## La2AgCu3As4 (lanthanum silver copper arsenide) (space group P-4m2, #115), neutral Cu-site vacancy (VCu) (4-fold site), 30-atom cell, from the pure elements
r2SCAN results
remark: doubtful
formation energy: -0.31 eV

## Y8Sb3PTe4 (space group R-3m), neutral Te vacancy (site 1 of 2), 32-atom cell, from the pure elements
MS-PBEl results
remark: doubtful: it includes the strain energy of another functional's geometry
formation energy: 3.72 eV

## TiTaB3 (titanium tantalum boride) (space group Cmcm, #63), neutral B-site vacancy (VB) (site 3 of 3), 50-atom cell, from the pure elements
PBEsol results
formation energy: 3.15 eV

## Zr2PbC (space group P63/mmc), neutral Zr-on-Pb antisite, 32-atom cell, from the pure elements
BEEF-vdW results
remark: doubtful: it includes the strain energy of another functional's geometry
formation energy: 1.19 eV

## HfTiSe4 (hafnium titanium selenide) (space group Imma, #74), neutral F in an interstitial position (F_{i}), 24-atom cell, from the pure elements
r2SCAN results
formation energy: -0.23 eV

## Mg5Ta3N8 (magnesium tantalum nitride) (space group R-3m, #166), neutral antisite Mg on the Ta sublattice (MgTa), 32-atom cell, from the pure elements
PBEsol results
formation energy: 2.82 eV

## InGaSb2 (indium gallium antimonide) (space group R3m, #160), neutral antisite In on the Ga sublattice (InGa) (site 1 of 2), 32-atom cell, from the pure elements
HSE06 results
remark: doubtful: it includes the strain energy of another functional's geometry
formation energy: 0.01 eV

## W4C3 (space group R-3m), neutral W interstitial, 28-atom cell, C-rich
PBEsol results
formation energy: 10.33 eV

## intermetallic NbMo15 (space group Pm-3m, #221), neutral antisite Nb on the Mo sublattice (NbMo) (site 2 of 4), 32-atom cell, Mo-rich
PET-OMat-S (machine-learned potential) results
formation energy: 0.01 eV

## Tl2PbHfSe4 (thallium lead hafnium selenide) (space group C2/c, #15), neutral Hf-site vacancy (VHf), 32-atom cell, from the pure elements
PBEsol results
formation energy: 5.98 eV

## intermetallic Ni3CuAl4 (space group Pmmm, #47), neutral antisite Ni on the Cu sublattice (NiCu), 32-atom cell, from the pure elements
HSE06 results
remark: doubtful: it includes the strain energy of another functional's geometry
formation energy: -0.98 eV

## TaNb7As3P5 (space group C2, #5), neutral As-site vacancy (VAs) (next to 4 Nb and 2 Ta), 32-atom cell, from the pure elements
LDA results
remark: doubtful: it includes the strain energy of another functional's geometry
formation energy: 4.29 eV

## Cd2HgZn5S8 (space group P1), neutral Zn vacancy (site 1 of 5), 32-atom cell, from the pure elements
LDA results
remark: doubtful: it includes the strain energy of another functional's geometry
formation energy: 4.20 eV

## Nb2AuC (space group R-3m), neutral Nb interstitial, 28-atom cell, from the pure elements
r2SCAN results
formation energy: 2.20 eV

## Ga8P3As5 (space group Cm), neutral As vacancy (site 5 of 5), 32-atom cell, from the pure elements
r2SCAN results
formation energy: 3.43 eV

## Sr2Pt4Ga3Sb (strontium platinum gallium antimonide) (space group P-4m2, #115), neutral Pt-site vacancy (VPt) (site 1 of 3), 30-atom cell, from the pure elements
SOGGA results
remark: doubtful: it includes the strain energy of another functional's geometry
formation energy: 1.29 eV

## AgRhF5 (silver rhodium fluoride) (space group C2/c, #15), neutral F-site vacancy (VF) (site 1 of 3), 28-atom cell, from the pure elements
HSE06 results
remark: doubtful: it includes the strain energy of another functional's geometry
formation energy: 3.20 eV

## V3WMn4 (space group Pmmm), neutral V vacancy (14-fold site), 32-atom cell, from the pure elements
MACE-MPA-0 (machine-learned potential) results
formation energy: 3.21 eV

## Zr3TiMoC5 (zirconium titanium molybdenum carbide) (space group Cm, #8), neutral C-site vacancy (VC) (site 2 of 5), 30-atom cell, from the pure elements
HSE06 results
remark: doubtful: it includes the strain energy of another functional's geometry
formation energy: 0.83 eV

## intermetallic Hf2Ti3Rh (space group R-3m, #166), neutral antisite Hf on the Rh sublattice (HfRh), 24-atom cell, from the pure elements
optPBE-vdW results
remark: doubtful: it includes the strain energy of another functional's geometry
formation energy: 3.83 eV

## intermetallic Sc3Hf3MnBi2 (space group P-62m, #189), neutral Bi-site vacancy (VBi), 27-atom cell, from the pure elements
PET-OMat-S (machine-learned potential) results
formation energy: 2.83 eV

## MgAc2O4 (space group I4/mmm), neutral Ac vacancy, 35-atom cell, from the pure elements
r2SCAN results
formation energy: 11.88 eV

## BaMg4In8 (space group C2/m), neutral H interstitial, 26-atom cell, from the pure elements
PBEsol results
formation energy: 0.21 eV

## intermetallic Sr3AuSn3 (space group P-1, #2), neutral antisite Au on the Sn sublattice (AuSn) (next to 2 Sn), 28-atom cell, from the pure elements
SOGGA results
remark: doubtful: it includes the strain energy of another functional's geometry
formation energy: 0.62 eV

## HfZrSn (space group Pnma), neutral Sn vacancy, 24-atom cell, from the pure elements
HSE06 results
remark: doubtful: it includes the strain energy of another functional's geometry
formation energy: 3.89 eV

## NiTeO4 (space group Imma, #74), neutral O-site vacancy (VO) (next to 1 Ni and 2 Te), 24-atom cell, from the pure elements
r2SCAN results
remark: not the ground state
formation energy: 2.69 eV

## intermetallic Ag2Cu3NiSn2 (space group Pmm2, #25), neutral antisite Ni on the Ag sublattice (NiAg), 32-atom cell, from the pure elements
PET-OMat-S (machine-learned potential) results
formation energy: -0.28 eV

## intermetallic MnPd6Al (space group P4/mmm, #123), neutral antisite Al on the Mn sublattice (AlMn), 32-atom cell, from the pure elements
SevenNet-l3i5 (machine-learned potential) results
formation energy: -1.19 eV

## SrHfO3 (space group R-3), neutral O vacancy, 30-atom cell, from the pure elements
PBEsol results
formation energy: 6.62 eV

## BaV2O6 (barium vanadium oxide) (space group C2/m, #12), neutral O-site vacancy (v_{O}) (site 3 of 3), 27-atom cell, from the pure elements
HSE06 results
remark: doubtful: it includes the strain energy of another functional's geometry
formation energy: 4.10 eV

## intermetallic V2Fe3Pt3 (space group Pmmm, #47), neutral Fe-site vacancy (v_{Fe}) (site 3 of 3), 32-atom cell, from the pure elements
PET-OMat-S (machine-learned potential) results
formation energy: 1.51 eV

## InGa2Al5N8 (indium gallium aluminum nitride) (space group Pmm2, #25), neutral Al-site vacancy (VAl) (site 4 of 4), 32-atom cell, from the pure elements
HSE06 results
remark: doubtful: it includes the strain energy of another functional's geometry
formation energy: 9.09 eV